| Compound | Symmetry | Functional | Calculated smallest direct gap [eV] |
|---|---|---|---|
| monoclinic Bi₁₄Fe₁₂O₃₉ | C2 | HSE06 | 2.87 |